First-principles data

formula	case	functional	remark	¹⁷O NMR quadrupolar coupling parameter C_Q [MHz]	electric field gradient asymmetry parameter
amorphous InGaZnO₄	O atom (bonded to 2 In and 1 Ga; 3.59 Å from the defect) at an O vacancy holding one H (charge +1; as H on metal; the missing O was bonded to 2 Ga and 2 Zn; nearest metals Zn at 1.7 Å, Ga at 1.7 Å, Ga at 2.3 Å, Zn at 2.6 Å and Zn at 3.6 Å)	r²SCAN	such values missed their lab check; a learned potential made the glass	3.33	0.71